## single W adatom on Cu(100) with Cr in a quarter of its top layer
GGA-PBEsol results
remark: the adatom is metastable, as it's lower once it enters or rearranges the surface; functionals disagree on its spin; the added element's arrangement is assumed
shortest distance to an Cr atom at the most stable adsorption site: 2.00 Å
height above the topmost atom of the clean surface at the most stable adsorption site: 1.36 Å
QTAIM (Bader) charge at the minimum-energy site: 0.15 e
magnitude of the Hirshfeld atomic spin population N↑ − N↓ of the adatom at the minimum-energy site: 0.54 μB